trigonal Ag6 Br5 Cl1 [P3m1]
functional: r2SCAN+rVV10
average electron effective mass: 0.30 m₀

Zr2TaC2 [C2/c]
functional: DFT (r2SCAN)
Zr 4d PDOS per atom integrated over occupied states: 2.9
centre of gravity of the occupied Zr 4d states with respect to the Fermi energy: -2.60 eV
Ta 5d PDOS per atom integrated over occupied states: 3.7
C 2p PDOS per atom integrated over occupied states: 3.3
centre of gravity of the occupied C 2p states with respect to the Fermi energy: -3.65 eV

Cs3KNa2Bi2 [P3m1]
functional: r2SCAN+rVV10
Bi 6p PDOS per atom integrated over occupied states: 4.7
centre of gravity of the occupied Bi 6p states with respect to the top of the valence band: -0.42 eV

trigonal Co1 Si4 [P3_121]
functional: DFT (r2SCAN)
interband ε_2 at 0.5 eV: 33
interband ε_2 at 0.75 eV: 36
interband ε_2 at 1 eV: 23
interband ε_2 at 1.25 eV: 25
interband ε_2 at 1.5 eV: 20
interband ε_2 at 2 eV: 28

monoclinic Br5 Ca1 K1 Zn1 [C2/c]
functional: r2SCAN+rVV10
abs(C_Q) for Ca: 2.56 MHz
highest Ca NQR frequency: 0.546 MHz
EFG V_zz (Zn): -1.18 ×10²¹ V/m²
η_Q(Zn): 0.55
abs(C_Q) for Zn: 3.48 MHz
highest Zn NQR frequency: 0.991 MHz

Nb2Fe3Ru [P63/mmc]
functional: DFT (r2SCAN)
maximum spin moment within an atomic sphere: 2.62 μ_B
E(best non-AM order) − E(best AM order): -170 meV per magnetic atom

trigonal Bi1 Br6 Na1 Sr1 [P-31c]
functional: r2SCAN+rVV10
Bi 6s PDOS per atom integrated over occupied states: 2.0
centre of gravity of the occupied Bi 6s states with respect to the top of the valence band: -9.10 eV
Bi 6p PDOS per atom integrated over occupied states: 2.0
Br 4p PDOS per atom integrated over occupied states: 5.6
centre of gravity of the occupied Br 4p states with respect to the top of the valence band: -1.18 eV

rhombohedral Li1 O8 [R-3m]
functional: r2SCAN+rVV10
logarithmic derivative of the magnetic moment with respect to volume: 0.21
bulk modulus B: 23.0 GPa

TiTaPdPt [P4mm]
functional: DFT (r2SCAN)
EFG V_zz (Ti): 1.72 ×10²¹ V/m²
η_Q(Ti): 0.00
abs(C_Q) for Ti: 10.3 MHz
highest Ti NQR frequency: 2.20 MHz
EFG V_zz (Ta): 5.25 ×10²¹ V/m²
η_Q(Ta): 0.00

orthorhombic Al4 La1 Sc3 [Pmma]
functional: DFT (r2SCAN)
plasma frequency: 2.64 eV
rms electron group velocity at E_F: 3.13 ×10⁵ m/s
ρ_0λ product: 23.8 ×10⁻¹⁶ Ω m²
minimum plasma frequency: 2.40 eV
maximum plasma frequency: 2.94 eV
ρ × λ (best axis): 20.5 ×10⁻¹⁶ Ω m²

tetragonal Ru4 Sc5 Y1 [P4/mmm]
functional: DFT (r2SCAN)
interband ε_2 at 3 eV: 12
interband ε_2 at 5 eV: 11

MnP-type IrSi [Pnma]
functional: DFT (r2SCAN)
ρλ product along the least favorable axis: 68.0 ×10⁻¹⁶ Ω m²

monoclinic europium(II) iodide [P2_1/c]
functional: r2SCAN+rVV10
magnetization M: 2.33 μB/atom

orthorhombic Au2 Ca1 Si1 [Cmcm]
functional: DFT (r2SCAN)
density of states at the Fermi level: 0.41 per eV per atom

orthorhombic B2 Co1 W2 [Immm]
functional: DFT (r2SCAN)
interband ε_2 at 0.5 eV: 46
interband ε_2 at 0.75 eV: 45
interband ε_2 at 1 eV: 37
interband ε_2 at 1.25 eV: 31
interband ε_2 at 1.5 eV: 25
interband ε_2 at 2 eV: 25

orthorhombic Pt3 Rh5 [Cmmm]
functional: DFT (r2SCAN)
4d-projected local density of states at the Fermi level per eV per rhodium atom: 1.64
5d-projected local density of states at the Fermi level per eV per platinum atom: 1.14

monoclinic Cs1 Hg1 S2 Tl1 [P2/c]
functional: r2SCAN+rVV10
calculated E_g: 1.62 eV

rhombohedral B7 Co3 I1 O13 [R3c]
functional: r2SCAN+U
valence-band hole effective mass within the ab plane: 8.1 m₀
m_h* (∥ c): 12 m₀

monoclinic Hf4 N8 Sc3 [C2/m]
functional: DFT (r2SCAN)
elastic constant C46: -1.4 GPa

cubic Bi1 Cu3 O4 [Pm-3n]
functional: hybrid DFT (HSE06)
calculated E_g: 0.00 eV

triclinic Ce1 Cl8 Ga1 Sn2 [P-1]
functional: r2SCAN+U
EFG V_zz (Ga): 1.13 ×10²¹ V/m²
η_Q(Ga): 1
abs(C_Q) for Ga: 4.66 MHz
highest Ga NQR frequency: 2.69 MHz
EFG V_zz (Sn): -13.0 ×10²¹ V/m²
η_Q(Sn): 0.19

monoclinic C6H9Cl3O [P2_1/c]
functional: r2SCAN+rVV10
EFG V_zz (O): -16.9 ×10²¹ V/m²
η_Q(O): 0.25
abs(C_Q) for O: 10.5 MHz
highest O NQR frequency: 3.11 MHz

cubic Ce6 Ge1 Mg23 [Fm-3m]
functional: DFT (r2SCAN)
magnetization: 0.040 T
spin polarization at the Fermi level: 5 %

orthorhombic As3 Sc2 Y1 [Immm]
functional: DFT (r2SCAN)
average volume of yttrium atoms by Bader partitioning: 14.9 Å³
average volume of scandium atoms by Bader partitioning: 11.4 Å³
average volume of arsenic atoms by Bader partitioning: 31.3 Å³

tetragonal Hf1 In2 Sc9 [P4/mmm]
functional: DFT (r2SCAN)
K_0: 65 GPa

tetragonal Ge1 Ru2 Ti1 [P4/mmm]
functional: DFT (r2SCAN)
interband ε_2 at 3 eV: 26
interband ε_2 at 5 eV: 14

tetragonal Na2 O7 Sr1 Ta2 [I4/mmm]
functional: DFT (r2SCAN)
energy spacing of the two uppermost valence bands: 0.00 eV

Rh2In2Ga [P4/mbm]
functional: DFT (r2SCAN)
average volume per atom: 17.4 Å^3/atom

SrAgAlF6 [P-31c]
functional: DFT (r2SCAN)
Ag 4d PDOS per atom integrated over occupied states: 10
centre of gravity of the occupied Ag 4d states with respect to the top of the valence band: -0.62 eV
Al 3p PDOS per atom integrated over occupied states: 0.5
centre of gravity of the occupied Al 3p states with respect to the top of the valence band: -5.27 eV
F 2p PDOS per atom integrated over occupied states: 5.7
centre of gravity of the occupied F 2p states with respect to the top of the valence band: -3.99 eV

hexagonal C1 Nb1 Sn1 Ti1 [P6_3mc]
functional: DFT (r2SCAN)
abs(C_Q) for Nb: 19.3 MHz
highest Nb NQR frequency: 3.21 MHz
EFG V_zz (Sn): -27.8 ×10²¹ V/m²
η_Q(Sn): 0.00
EFG V_zz (C): 0.10 ×10²¹ V/m²
η_Q(C): 0.00

tetragonal Ca1 Ir2 Sc1 Ti1 [I-4m2]
functional: DFT (r2SCAN)
plasma frequency: 3.62 eV
rms electron group velocity at E_F: 4.40 ×10⁵ m/s
ρ_0λ product: 17.3 ×10⁻¹⁶ Ω m²
minimum plasma frequency: 2.92 eV
maximum plasma frequency: 4.72 eV
ρ × λ (best axis): 10.3 ×10⁻¹⁶ Ω m²

tetragonal Cu6 Mo1 Se8 Ti1 [P-42m]
functional: DFT (r2SCAN)
Pugh's ratio B/G: 1.62
longitudinal sound velocity: 3.59 km/s
transverse elastic wave velocity v_t: 2.09 km/s
Debye sound velocity v_D: 2.32 km/s
T_Debye: 246 K
minimal lattice thermal conductivity (k_min): 0.55 W/(m K)